Computed values

We ran PBEsol on ZrRh2Au [P4/mmm] and found that its density is 13.11 g/cm³, its energy above competing phases is -43 meV/atom and its states at Fermi level is 0.92 per eV per atom.